Relaxed structures from a DFT study of C on Si's site near the interface of Al2O3 on 4H-SiC(0001)

They can include metastable forms and reference structures, such as a clean host or a free molecule. Learned potentials proposed many of the starting structures, and made any amorphous part.

A periodic cell (Al100C151H8O162Si149, charge -1, net moment 1 μB), relaxed in HSE06:
570
Lattice="10.6706 11.0892 0 -11.5242 11.0892 0 0.2194 0.2714 24.2736" pbc="T T T"
C -3.358 11.881 0.122
C 7.74 11.881 0.128
C -0.783 3.083 0.237
C -3.794 3.742 0.219
C 4.269 4.435 0.178
C -4.624 6.65 0.227
C 0.427 8.208 0.208
C -5.526 9.621 0.184
C 5.574 9.623 0.191
C -1.207 14.17 0.228
C -4.223 14.832 0.213
C 3.847 15.524 0.183
C -5.051 17.742 0.229
C -0.002 19.295 0.202
C 0.045 0.089 0.287
C -7.678 7.513 0.283
C 3.421 7.518 0.294
C -2.431 8.908 0.259
C -8.522 10.476 0.269
C 2.58 10.479 0.276
C -0.378 11.178 0.289
C -6.363 12.606 0.314
C 4.739 12.606 0.326
C -2.86 19.997 0.264
C 2.202 2.334 0.369
C 1.281 5.238 0.378
C -1.647 5.977 0.432
C 1.78 13.424 0.373
C 0.855 16.322 0.367
C -2.073 17.066 0.43
Si -2.501 2.518 0.8
Si -6.369 6.189 0.774
Si 4.728 6.189 0.775
Si -4.215 8.397 0.793
Si 6.882 8.398 0.802
Si -5.052 11.351 0.8
Si 6.048 11.352 0.812
Si -2.927 13.608 0.79
Si -5.929 14.359 0.845
Si 0.448 1.838 0.889
Si -3.376 5.446 0.908
Si 1.693 7.018 0.876
Si -7.19 9.208 0.906
Si 3.911 9.212 0.916
Si -10.235 9.897 0.882
Si 0.867 9.899 0.885
Si -2.105 10.68 0.853
Si 8.991 10.678 0.861
Si 0.025 12.929 0.884
Si 5.172 14.358 0.854
Si -3.803 16.536 0.904
Si 1.265 18.104 0.867
Si 2.625 4.054 1.003
Si -1.192 7.699 0.991
Si -8.047 12.16 0.981
Si 3.055 12.161 0.991
Si 2.2 15.144 1.004
Si -1.619 18.789 0.993
Si -0.4 4.741 1.066
Si -0.825 15.83 1.056
C -2.506 2.527 2.732
C -6.37 6.231 2.71
C 4.728 6.231 2.709
C -4.199 8.441 2.709
C 6.899 8.443 2.72
C -2.077 10.674 2.747
C -5.064 11.392 2.714
C 6.036 11.392 2.732
C -2.928 13.618 2.716
C -5.931 14.366 2.745
C 0.483 1.809 2.782
C 2.609 4.03 2.848
C -3.373 5.475 2.792
C 1.742 6.975 2.78
C -1.221 7.711 2.843
C -7.218 9.211 2.776
C 3.884 9.213 2.787
C -10.192 9.93 2.775
C 0.911 9.931 2.776
C 9.017 10.673 2.76
C -8.062 12.154 2.823
C 3.041 12.154 2.833
C 0.061 12.9 2.777
C 5.169 14.365 2.758
C -3.799 16.566 2.788
C 1.315 18.063 2.775
C -1.648 18.802 2.847
C -0.388 4.747 2.894
C 2.185 15.121 2.85
C -0.81 15.838 2.885
Si -4.637 13.128 3.349
Si -1.236 1.309 3.4
Si -2.11 4.241 3.44
Si -5.087 5.005 3.393
Si 3.039 5.766 3.416
Si -2.943 7.209 3.403
Si -5.921 7.956 3.356
Si 5.179 7.954 3.363
Si -8.92 8.699 3.412
Si 2.181 8.698 3.416
Si -0.802 9.447 3.412
Si -3.785 10.169 3.359
Si 7.311 10.169 3.382
Si -6.764 10.918 3.402
Si 4.339 10.918 3.42
Si -9.776 11.652 3.421
Si 1.324 11.654 3.419
Si -1.659 12.4 3.385
Si 6.459 13.124 3.372
Si -7.619 13.884 3.433
Si 3.48 13.887 3.44
Si -2.532 15.332 3.428
Si -5.513 16.092 3.387
Si 2.612 16.857 3.418
Si -3.37 18.299 3.41
Si -1.23 20.537 3.424
Si 0.903 3.517 3.466
Si 0.054 6.486 3.466
Si 0.479 14.608 3.462
Si -0.372 17.575 3.465
C -3.786 10.177 5.248
C -4.641 13.141 5.244
C -1.234 1.316 5.299
C 0.906 3.522 5.338
C -2.099 4.261 5.325
C -5.083 5.014 5.291
C 3.04 5.757 5.304
C 0.054 6.485 5.339
C -2.942 7.223 5.291
C -5.927 7.966 5.265
C 5.174 7.961 5.271
C -8.915 8.701 5.305
C 2.186 8.7 5.307
C -0.799 9.45 5.295
C 7.309 10.177 5.282
C -6.776 10.922 5.279
C 4.325 10.92 5.305
C -9.769 11.657 5.307
C 1.331 11.657 5.305
C -1.654 12.405 5.281
C 6.451 13.135 5.28
C -7.626 13.879 5.314
C 3.473 13.882 5.322
C 0.484 14.613 5.335
C -2.517 15.352 5.308
C -5.507 16.1 5.28
C 2.612 16.848 5.31
C -0.371 17.576 5.339
C -3.368 18.313 5.3
C -1.226 20.543 5.312
Si 0.476 1.795 5.941
Si 2.618 4.029 5.935
Si -0.382 4.757 5.949
Si -3.377 5.507 5.929
Si 4.747 6.242 5.923
Si -6.353 6.252 5.925
Si 1.762 6.978 5.948
Si -1.235 7.726 5.923
Si -4.219 8.463 5.893
Si 6.875 8.456 5.918
Si -7.206 9.203 5.917
Si 3.897 9.192 5.925
Si -10.187 9.935 5.945
Si 0.906 9.932 5.929
Si -2.086 10.679 5.897
Si 9.011 10.68 5.927
Si -5.064 11.417 5.863
Si 6.032 11.41 5.918
Si -8.055 12.148 5.926
Si 3.041 12.152 5.928
Si 0.051 12.887 5.932
Si -2.946 13.629 5.907
Si 8.148 13.629 5.936
Si -5.91 14.372 5.91
Si 5.183 14.378 5.926
Si 2.191 15.119 5.942
Si -0.806 15.847 5.946
Si -3.798 16.588 5.92
Si -1.66 18.815 5.934
Si 1.334 18.072 5.953
C -5.066 11.425 7.716
C 0.482 1.796 7.818
C 2.618 4.032 7.811
C -0.384 4.762 7.829
C -3.373 5.528 7.816
C 4.748 6.241 7.807
C 1.758 6.972 7.83
C -1.235 7.734 7.8
C -4.22 8.478 7.77
C 6.871 8.462 7.802
C -7.208 9.216 7.81
C 3.89 9.196 7.818
C 0.907 9.929 7.811
C -2.085 10.684 7.776
C 9.01 10.686 7.813
C 6.023 11.414 7.801
C -8.053 12.154 7.806
C 3.04 12.157 7.808
C 0.058 12.888 7.811
C -2.945 13.636 7.785
C 8.143 13.64 7.825
C -5.902 14.377 7.791
C 5.186 14.391 7.815
C 2.193 15.12 7.826
C -0.803 15.848 7.826
C -3.787 16.597 7.798
C 4.317 17.35 7.813
C 1.335 18.068 7.837
C -1.659 18.821 7.809
C 0.49 21.019 7.832
Si 2.202 2.305 8.435
Si -0.808 3.025 8.439
Si -1.662 6.018 8.447
Si 6.458 6.731 8.444
Si -4.651 6.776 8.439
Si 0.472 8.203 8.447
Si -2.52 8.968 8.417
Si 8.575 8.957 8.442
Si -5.487 9.73 8.386
Si 2.608 10.435 8.449
Si -0.38 11.159 8.425
Si -3.386 11.908 8.387
Si 7.717 11.908 8.446
Si -6.325 12.64 8.402
Si 4.751 12.658 8.425
Si 1.767 13.391 8.444
Si -1.243 14.11 8.427
Si -4.202 14.884 8.45
Si -7.187 15.594 8.433
Si 3.902 15.622 8.447
Si -2.087 17.098 8.444
Si -3.786 3.817 8.469
Si 1.328 5.245 8.466
Si 3.467 7.467 8.455
Si 5.597 9.69 8.457
Si -8.483 10.449 8.491
Si 0.903 16.341 8.469
Si 3.04 18.587 8.46
Si 0.046 19.295 8.465
Si -0.793 22.244 8.454
C -0.81 3.008 10.314
C -1.656 6.043 10.32
C -4.666 6.85 10.329
C 0.472 8.191 10.337
C -2.524 8.979 10.304
C 8.565 8.966 10.316
C -5.435 9.938 10.278
C -0.408 11.149 10.306
C -3.574 11.856 10.283
C 7.697 11.913 10.341
C -6.17 12.514 10.289
C 4.75 12.678 10.296
C -9.284 13.399 10.306
C -1.276 14.071 10.298
C -7.165 15.546 10.317
C 3.907 15.632 10.346
C -2.076 17.11 10.31
C -5.063 17.818 10.317
C -0.784 22.226 10.341
C -3.776 3.867 10.394
C 1.317 5.229 10.373
C -7.623 7.541 10.354
C 3.46 7.453 10.351
C 5.583 9.693 10.359
C 2.595 10.446 10.351
C -8.485 10.472 10.428
C 1.773 13.397 10.35
C -4.179 14.905 10.36
C 0.9 16.325 10.377
C 0.047 19.278 10.357
C -5.064 11.439 10.501
Si 0.527 1.789 10.889
Si 2.643 4.023 10.942
Si -0.433 4.748 10.947
Si 4.775 6.207 10.93
Si -4.241 8.6 10.928
Si 0.884 9.909 10.948
Si -2.163 10.707 10.904
Si 9.004 10.682 10.915
Si 3.059 12.176 10.948
Si 0.039 12.876 10.888
Si -3.005 13.569 10.908
Si 8.144 13.638 10.906
Si -5.842 14.304 10.923
Si 5.196 14.397 10.931
Si -0.861 15.824 10.942
Si 4.322 17.388 10.942
Si -3.356 5.663 11.019
Si 1.747 6.947 10.962
Si -1.25 7.761 10.951
Si 6.862 8.444 10.989
Si 3.878 9.187 10.95
Si -7.131 9.302 10.957
Si 5.985 11.423 10.973
Si -7.959 12.213 11.013
Si 2.2 15.121 10.951
Si -3.754 16.651 11.023
Si 1.335 18.059 10.973
Si -1.683 18.826 10.96
Si 0.484 20.979 11.015
H 0.568 1.765 12.362
H 4.755 6.194 12.417
H 0.087 12.825 12.359
H 4.315 17.349 12.431
O -0.656 4.665 12.522
O 9.069 10.724 12.547
O -2.018 10.753 12.537
O -0.998 15.746 12.52
O 2.801 4.134 12.604
O -3.304 6 12.61
O 1.805 6.922 12.619
O -1.405 7.96 12.604
O 6.869 8.319 12.585
O -4.274 8.675 12.624
O -6.906 9.288 12.563
O 3.786 9.302 12.594
O 0.878 9.69 12.589
O 5.786 11.509 12.614
O 3.21 12.251 12.626
O -7.968 12.602 12.572
O -2.996 13.5 12.569
O 8.041 13.552 12.569
O -5.825 14.321 12.573
O 5.191 14.282 12.601
O 2.366 15.095 12.635
O -3.603 16.853 12.637
O 1.401 17.964 12.63
O -1.831 18.969 12.61
O 0.404 20.69 12.653
O -5.013 11.644 13.001
Al -5.475 10.045 13.271
Al -3.027 7.543 13.548
Al 4.274 10.852 13.477
Al -7.389 14.032 13.499
Al -3.482 18.496 13.539
Al 3.611 13.956 13.553
Al -1.674 3.915 13.719
Al 1.981 8.476 13.674
Al -0.926 9.459 13.678
Al -4.629 13.244 13.73
Al 6.495 13.384 13.711
Al -2.14 15.073 13.679
Al -1.396 20.419 13.728
Al 9.188 12.016 13.804
Al -1.934 12.122 13.786
Al 1.37 19.398 13.823
Al 2.577 5.403 13.932
Al 2.133 16.409 13.982
O -1.104 13.665 14.132
O -0.688 2.488 14.153
O 10.516 10.989 14.438
O -0.569 11.104 14.395
O -3.34 3.75 14.552
O -2.438 8.969 14.619
O -8.537 9.797 14.608
O 2.716 10.107 14.594
O 7.565 12.082 14.615
O 4.712 12.963 14.618
O -3.751 14.79 14.561
O -2.918 19.991 14.614
O 3.946 4.43 14.716
O 2.864 7.073 14.716
O -6.333 13.207 14.726
O 3.521 15.408 14.748
O 0.453 8.733 14.763
Al -9.936 10.961 14.847
O -3.363 12.127 14.846
O 2.377 18.036 14.775
O -0.143 19.555 14.83
Al 1.118 11.027 14.887
O 1.649 12.727 14.932
O 1.289 4.482 14.961
O -9.48 12.65 15.006
O 0.855 15.574 15.004
Al 0.769 2.723 15.113
O -1.295 5.099 15.069
O -5.673 10.07 15.104
O 5.163 10.422 15.123
Al 0.313 13.833 15.109
O -1.735 16.232 15.068
O -3.405 6.832 15.223
O -3.881 17.853 15.238
Al -3.089 5.128 15.685
Al -3.553 16.152 15.687
Al -4.36 11.145 15.843
Al 6.694 11.138 15.777
Al -7.25 9.496 15.883
Al 0.17 5.423 15.981
Al 3.825 9.571 16.045
Al -0.286 16.521 16.003
Al -2.931 8.393 16.243
Al 4.312 12.422 16.244
Al -6.836 12.492 16.199
Al -3.39 19.413 16.221
Al -7.068 15.43 16.389
Al 4.02 15.427 16.439
Al 2.842 7.121 16.475
Al 2.43 18.172 16.533
O 0.972 6.848 16.607
Al 0.382 8.581 16.589
O -10.497 10.545 16.602
O 0.591 10.628 16.622
O -0.124 2.334 16.67
O -0.563 13.41 16.66
O 0.573 17.871 16.747
Al -0.055 19.607 16.668
O -6.552 7.887 16.782
O 4.528 7.975 16.819
O 2.306 8.839 16.836
O -7.581 11.02 16.826
O -5.296 15.413 16.762
O 5.802 15.421 16.751
O -8.762 8.777 16.897
O 7.365 9.978 16.91
O -5.188 12.385 16.92
O 5.975 12.433 16.882
O -3.667 9.995 16.98
O 3.486 11.065 17.019
O 3.629 13.809 17.148
O -1.373 8.435 17.151
O -7.507 13.844 17.162
O -1.846 19.469 17.17
O -2.207 5.049 17.315
O 3.255 5.5 17.262
O -2.662 16.087 17.321
O 2.838 16.545 17.295
Al 0.276 0.84 17.518
O 0.36 4.661 17.636
Al -0.182 11.972 17.581
O -3.796 7.423 17.708
Al -9.079 10.394 17.748
Al -4.692 13.968 17.668
Al 6.427 14.001 17.681
Al -1.515 14.591 17.748
O -0.111 15.714 17.654
O -4.248 18.492 17.718
Al -1.052 3.532 17.759
Al 1.935 10.393 17.852
O -3.013 13.633 18.086
O 8.107 13.679 18.063
Al -5.47 7.735 18.171
Al 5.62 7.748 18.201
O -9.627 12.117 18.3
Al 1.888 5.137 18.413
Al -2.45 6.455 18.358
O 1.432 12.131 18.383
Al 1.413 16.243 18.398
Al -2.904 17.503 18.351
O 9.685 11.217 18.542
O 0.589 9.038 18.635
O -1.406 11.169 18.59
Al -8.262 13.183 18.602
Al 2.838 13.175 18.59
O 0.125 20.063 18.634
Al -3.991 10.262 18.724
Al 7.13 10.279 18.687
O -5.564 9.424 18.89
O 5.554 9.444 18.902
Al -1.196 9.065 18.979
Al -1.636 20.07 18.98
O 2.351 3.521 19.226
O 1.926 14.612 19.202
O -0.505 2.647 19.288
O 2.724 9.937 19.335
O -8.397 9.961 19.294
O -0.919 13.669 19.257
O -1.279 7.225 19.422
Al -2.379 12.498 19.41
Al 8.734 12.525 19.387
O -5.37 14.501 19.354
O 5.749 14.523 19.357
O -1.73 18.262 19.424
O -5.733 6.428 19.506
O 5.345 6.426 19.514
O 6.95 11.873 19.545
O -6.937 12.229 19.473
O 4.171 12.251 19.492
O -2.902 9.275 19.644
O 8.203 9.282 19.625
O -4.168 11.853 19.584
O 1.696 6.403 19.681
Al -6.796 10.417 19.672
Al 4.319 10.444 19.672
O 1.271 17.493 19.69
O -2.961 5.498 19.77
Al 1.781 8.396 19.848
O -3.416 16.56 19.774
Al 1.36 19.49 19.815
Al -4.616 5.092 19.941
Al -5.07 16.159 19.936
Al 0.977 2.844 20.148
Al 0.562 13.917 20.122
Al -5.607 13.092 20.444
Al 5.492 13.122 20.455
O -7.719 8.114 20.609
O 3.354 8.083 20.65
Al -1.667 6.284 20.926
Al -2.114 17.347 20.93
Al -6.668 6.87 21.036
O -0.886 9.673 20.989
O -10.016 12.442 21.031
O -1.315 20.746 20.995
Al 4.43 6.859 21.056
O 1.085 12.449 21.051
O 0.679 4.18 21.227
O -1.918 12.21 21.214
O 9.181 12.204 21.2
O 0.242 15.256 21.204
Al 1.511 5.806 21.433
Al -2.582 9.17 21.432
Al 8.508 9.169 21.427
O -6.595 10.301 21.437
O 4.506 10.296 21.438
Al 1.074 16.887 21.424
O 1.37 9.104 21.526
Al -0.371 11.335 21.502
Al 10.721 11.325 21.495
O 0.946 20.166 21.511
O 3.421 5.45 21.612
O -7.115 13.62 21.602
O 3.994 13.636 21.611
O 2.998 16.551 21.609
O -0.069 6.845 21.732
O -2.813 7.382 21.731
O -0.513 17.915 21.735
O -3.25 18.468 21.722
O -4.651 5.126 21.781
O -4.33 13.408 21.794
O 6.779 13.413 21.793
O -5.097 16.212 21.782
O -5.375 7.85 21.851
O 5.72 7.852 21.857
O -1.852 4.693 22.027
Al -8.076 9.314 22.045
O -3.842 10.334 21.986
O 7.253 10.338 21.977
O -2.288 15.768 22.024
Al 3.026 9.32 22.052
Al -8.554 12.522 22.128
Al 2.552 12.53 22.136
Al -3.28 12.011 22.385
Al 7.827 12.012 22.382
Al -3.439 3.944 22.524
Al -0.011 8.533 22.523
Al -5.361 9.568 22.496
Al 5.737 9.57 22.502
Al -3.879 15.028 22.519
Al -0.445 19.609 22.51
Al -4.217 6.765 22.572
Al -7.579 15.136 22.621
Al 3.52 15.15 22.623
Al -4.648 17.852 22.574
Al -0.69 15.308 22.746
Al -0.263 4.232 22.76
O -8.344 10.957 23.042
O -7.556 8.064 23.148
O -1.744 9.142 23.14
O 2.77 10.966 23.051
O -11.138 11.455 23.146
O -2.181 20.228 23.142
O 2.604 2.81 23.187
O 1.222 5.277 23.241
O 3.543 8.074 23.162
O -0.028 11.442 23.151
O 2.188 13.905 23.193
O 0.8 16.352 23.229
H -6.17 12.872 23.495
H 4.933 12.873 23.506
H -1.376 6.295 23.618
H -1.8 17.389 23.616
